Calculated properties

Calculations on Mn1 Pt5 Sb1 (space group P4/mmm, #123) with DFT-r2SCAN yield a B0 of 196 GPa.